DFT results

We ran PBEsol on Pb3Si5 (Amm2) and found that its mass per unit volume is 5.960 g/cm³, its mean nearest-neighbor separation is 2.489 Å, its cell parameter a is 4.234 Å, its unit-cell edge length b is 8.134 Å, its c-axis length is 12.33 Å and its ⟨dNN⟩ (Pb site, 4-fold coordination) is 2.723 Å.
When zinc-blende SiGe is calculated with PBEsol, the mass per unit volume is 3.936 g/cm³, the mean nearest-neighbor separation is 2.399 Å, the cell parameter a is 5.539 Å and the shortest Si–X distance (X any atom) is 2.399 Å.
We ran PBE+D3(BJ) on SnCuO2 (P4mm) and found that its mass per unit volume is 5.885 g/cm³, its mean nearest-neighbor separation is 2.035 Å and its cell parameter a is 3.859 Å.
We ran PBE on RuV3O6 (R3m) and found that its mass per unit volume is 2.839 g/cm³, its mean nearest-neighbor separation is 1.758 Å, its cell parameter a is 6.076 Å and its c-axis length is 19.20 Å.
When GeO2 (C2221) is calculated with PBE, the mass per unit volume is 3.411 g/cm³, the mean nearest-neighbor separation is 1.753 Å, the cell parameter a is 5.105 Å, the unit-cell edge length b is 9.147 Å, the c-axis length is 8.726 Å and the ⟨dNN⟩ (Ge site, 4-fold coordination) is 1.760 Å. Measurements on GeO2 (phase not stated) find a density of 4.28 g/cm³.
When Ru2CoPd (P4/mmm) is calculated with PBE, the mass per unit volume is 11.40 g/cm³, the mean nearest-neighbor separation is 2.588 Å, the cell parameter a is 2.656 Å, the c-axis length is 7.584 Å and the ⟨dNN⟩ (Ru site, 13-fold coordination) is 2.730 Å.
We ran PBEsol on Ge2SnS2Te (Imm2) and found that its mass per unit volume is 5.432 g/cm³, its mean nearest-neighbor separation is 2.676 Å, its cell parameter a is 3.976 Å, its unit-cell edge length b is 5.703 Å, its c-axis length is 12.29 Å and its ⟨dNN⟩ (Ge site, 6-fold coordination) is 2.829 Å.
When Hf5S3Se7 (Cm) is calculated with PBE+D3(BJ), the mass per unit volume is 7.244 g/cm³, the mean nearest-neighbor separation is 2.596 Å, the cell parameter a is 22.51 Å, the unit-cell edge length b is 3.685 Å, the c-axis length is 8.803 Å and the cell angle beta (conventional cell) is 104.6 deg.
When SnSiO4 (P2) (P = 6 GPa) is calculated with PBEsol, the mass per unit volume is 5.324 g/cm³, the mean nearest-neighbor separation is 1.760 Å, the d_min(Sn–first shell) is 1.963 Å, the longest Sn–neighbour distance in the first coordination sphere is 2.161 Å and the relative volume change is -21.44 %.
When Cu6P3As (R-3m) is calculated with PBEsol (remark: doubtful), the mass per unit volume is 5.869 g/cm³.
We ran PBEsol on wurtzite tin carbide (P6_3mc) and found that its mass per unit volume is 6.823 g/cm³, its mean nearest-neighbor separation is 2.176 Å, its cell parameter a is 3.554 Å, its c-axis length is 5.818 Å and its ⟨dNN⟩ (Sn site, 4-fold coordination) is 2.178 Å.
We ran PBE on AlB2P2Sb (P3m1) and found that its mass per unit volume is 3.777 g/cm³, its mean nearest-neighbor separation is 2.136 Å, its cell parameter a is 3.618 Å, its c-axis length is 9.010 Å and its ⟨dNN⟩ (Sb site, 4-fold coordination) is 2.255 Å.